{"formula": "Al2O3", "sg": "R-3c", "case": "corundum-type, uniaxial strain ⊥ (11-20), laterally clamped", "xc": "PBEsol", "remark": "not checked against measurements; in r2SCAN an instability sets in before the peak", "ideal strength under uniaxial strain (first maximum of the true stress) [GPa]": 40.1, "engineering strain at the peak of the tensile stress–strain curve [%]": 15}
{"formula": "NiAl", "sg": "Pm-3m", "case": "uniaxial strain ε_zz, z ⊥ (100), ε_xx = ε_yy = ε_xy = 0", "xc": "PBEsol", "remark": "not checked against measurements; in r2SCAN an instability sets in before the peak", "ideal strength under uniaxial strain (first maximum of the true stress) [GPa]": 34.4, "engineering strain at the peak of the tensile stress–strain curve [%]": 57}
{"formula": "Mo", "sg": "Im-3m", "case": "in uniaxial strain normal to (100), lateral lattice held", "xc": "RPBE", "remark": "not checked against measurements; in r2SCAN an instability sets in before the peak", "ideal strength under uniaxial strain (first maximum of the true stress) [GPa]": 41.4, "engineering strain at the peak of the tensile stress–strain curve [%]": 24}
{"formula": "W", "sg": "Im-3m", "case": "in uniaxial strain normal to (110), lateral lattice held", "xc": "r²SCAN", "remark": "not checked against measurements; in r2SCAN an instability sets in before the peak", "ideal strength under uniaxial strain (first maximum of the true stress) [GPa]": 56.1, "engineering strain at the peak of the tensile stress–strain curve [%]": 27, "ideal strength divided by the uniaxial-strain modulus": 0.104}
{"formula": "Al", "sg": "Fm-3m", "case": "uniaxial strain ε_zz, z ⊥ (110), ε_xx = ε_yy = ε_xy = 0", "xc": "PBEsol", "remark": "not checked against measurements; the functionals may not fail in the same way; in r2SCAN an instability sets in before the peak", "ideal strength under uniaxial strain (first maximum of the true stress) [GPa]": 11.8, "engineering strain at the peak of the tensile stress–strain curve [%]": 57}
{"formula": "Ga2O3", "sg": "C2/m", "case": "β-Ga2O3 structure, b < c < a, β = 104°, uniaxial strain perpendicular to (100), in-plane lattice parameters fixed", "xc": "RPBE", "remark": "not checked against measurements; in r2SCAN an instability sets in before the peak", "ideal strength under uniaxial strain (first maximum of the true stress) [GPa]": 8.99, "engineering strain at the peak of the tensile stress–strain curve [%]": 7.5}
{"formula": "GaAs", "sg": "F-43m", "case": "uniaxial strain ε_zz, z ⊥ (100), ε_xx = ε_yy = ε_xy = 0", "xc": "r²SCAN", "remark": "not checked against measurements", "ideal strength under uniaxial strain (first maximum of the true stress) [GPa]": 20.3, "engineering strain at the peak of the tensile stress–strain curve [%]": 36, "ideal strength divided by the uniaxial-strain modulus": 0.174}
{"formula": "TiN", "sg": "Fm-3m", "case": "uniaxial strain ε_zz, z ⊥ (111), ε_xx = ε_yy = ε_xy = 0", "xc": "PBEsol", "remark": "not checked against measurements; in r2SCAN an instability sets in before the peak", "ideal strength under uniaxial strain (first maximum of the true stress) [GPa]": 101.2, "engineering strain at the peak of the tensile stress–strain curve [%]": 45}
{"formula": "LiNbO3", "sg": "R3c", "case": "LiNbO3-type structure, in uniaxial strain normal to (0001), lateral lattice held", "xc": "HSE06 on r2SCAN geometries", "remark": "not checked against measurements; in r2SCAN an instability sets in before the peak", "theoretical strength in uniaxial strain estimated at the r2SCAN peak-stress strain [GPa]": 23.4}
{"formula": "Si", "sg": "Fd-3m", "case": "uniaxial strain ε_zz, z ⊥ (110), ε_xx = ε_yy = ε_xy = 0", "xc": "r²SCAN", "remark": "not checked against measurements", "ideal strength under uniaxial strain (first maximum of the true stress) [GPa]": 23.2, "engineering strain at the peak of the tensile stress–strain curve [%]": 27, "ideal strength divided by the uniaxial-strain modulus": 0.117}
{"formula": "HfO2", "sg": "P21/c", "case": "baddeleyite, a < b < c, β = 100°, uniaxial strain perpendicular to (001), transverse lattice vectors fixed", "xc": "RPBE", "remark": "not checked against measurements", "ideal strength under uniaxial strain (first maximum of the true stress) [GPa]": 11.3, "engineering strain at the peak of the tensile stress–strain curve [%]": 5.6}
{"formula": "TiSi2", "sg": "Fddd", "case": "C54 phase, lattice parameters b < a < c, loaded normal to the (001) planes, cell laterally clamped", "xc": "r²SCAN", "remark": "not checked against measurements; in r2SCAN an instability sets in before the peak", "ideal strength under uniaxial strain (first maximum of the true stress) [GPa]": 31.6, "engineering strain at the peak of the tensile stress–strain curve [%]": 21, "ideal strength divided by the uniaxial-strain modulus": 0.072}
{"formula": "SiC", "sg": "P63mc", "case": "4H, loaded perpendicular to the (11-20) planes, transverse cell dimensions clamped", "xc": "RPBE", "remark": "not checked against measurements", "ideal strength under uniaxial strain (first maximum of the true stress) [GPa]": 52.7, "engineering strain at the peak of the tensile stress–strain curve [%]": 27}
{"formula": "C", "sg": "Fd-3m", "case": "uniaxial strain ε_zz, z ⊥ (111), ε_xx = ε_yy = ε_xy = 0", "xc": "PBEsol", "remark": "not checked against measurements", "ideal strength under uniaxial strain (first maximum of the true stress) [GPa]": 88.4, "engineering strain at the peak of the tensile stress–strain curve [%]": 13.1}
{"formula": "InP", "sg": "F-43m", "case": "in uniaxial strain normal to (111), lateral lattice held", "xc": "r²SCAN", "remark": "not checked against measurements", "ideal strength under uniaxial strain (first maximum of the true stress) [GPa]": 12.0, "engineering strain at the peak of the tensile stress–strain curve [%]": 15, "ideal strength divided by the uniaxial-strain modulus": 0.093}
{"formula": "WSi2", "sg": "I4/mmm", "case": "C11b structure, uniaxial strain perpendicular to (001), in-plane lattice parameters fixed", "xc": "RPBE", "remark": "not checked against measurements; in r2SCAN an instability sets in before the peak", "ideal strength under uniaxial strain (first maximum of the true stress) [GPa]": 35.0, "engineering strain at the peak of the tensile stress–strain curve [%]": 16.3}
{"formula": "Si3N4", "sg": "P63/m", "case": "β-Si3N4-type structure, in uniaxial strain normal to (11-20), lateral lattice held", "xc": "PBEsol", "remark": "not checked against measurements", "ideal strength under uniaxial strain (first maximum of the true stress) [GPa]": 55.1, "engineering strain at the peak of the tensile stress–strain curve [%]": 21}
{"formula": "GaN", "sg": "P63mc", "case": "wurtzite structure, in uniaxial strain normal to (10-10), lateral lattice held", "xc": "HSE06 on r2SCAN geometries", "remark": "not checked against measurements", "theoretical strength in uniaxial strain estimated at the r2SCAN peak-stress strain [GPa]": 37.8}
{"formula": "AlN", "sg": "P63mc", "case": "wurtzite phase, strained uniaxially along the (0001) normal, zero transverse strain", "xc": "PBEsol", "remark": "not checked against measurements", "ideal strength under uniaxial strain (first maximum of the true stress) [GPa]": 39.6, "engineering strain at the peak of the tensile stress–strain curve [%]": 15.9}
{"formula": "Ru", "sg": "P63/mmc", "case": "uniaxial strain ε_zz, z ⊥ (0001), ε_xx = ε_yy = ε_xy = 0", "xc": "r²SCAN", "remark": "not checked against measurements; in r2SCAN an instability sets in before the peak", "ideal strength under uniaxial strain (first maximum of the true stress) [GPa]": 57.4, "engineering strain at the peak of the tensile stress–strain curve [%]": 18, "ideal strength divided by the uniaxial-strain modulus": 0.084}
{"formula": "Cu", "sg": "Fm-3m", "case": "in uniaxial strain normal to (100), lateral lattice held", "xc": "r²SCAN", "remark": "not checked against measurements; in r2SCAN an instability sets in before the peak", "ideal strength under uniaxial strain (first maximum of the true stress) [GPa]": 26.9, "engineering strain at the peak of the tensile stress–strain curve [%]": 33, "ideal strength divided by the uniaxial-strain modulus": 0.133}
{"formula": "LiTaO3", "sg": "R3c", "case": "LiNbO3 structure, strained along the (11-20) normal, in-plane lattice vectors fixed", "xc": "r²SCAN", "remark": "not checked against measurements", "ideal strength under uniaxial strain (first maximum of the true stress) [GPa]": 12.9, "engineering strain at the peak of the tensile stress–strain curve [%]": 8.1, "ideal strength divided by the uniaxial-strain modulus": 0.052}
{"formula": "TaN", "sg": "P-6m2", "case": "WC structure, strained along the (0001) normal, in-plane lattice vectors fixed", "xc": "RPBE", "remark": "not checked against measurements; in r2SCAN an instability sets in before the peak", "ideal strength under uniaxial strain (first maximum of the true stress) [GPa]": 101.5, "engineering strain at the peak of the tensile stress–strain curve [%]": 33}
{"formula": "Ge", "sg": "Fd-3m", "case": "uniaxial strain ε_zz, z ⊥ (110), ε_xx = ε_yy = ε_xy = 0", "xc": "RPBE", "remark": "not checked against measurements", "ideal strength under uniaxial strain (first maximum of the true stress) [GPa]": 11.9, "engineering strain at the peak of the tensile stress–strain curve [%]": 24}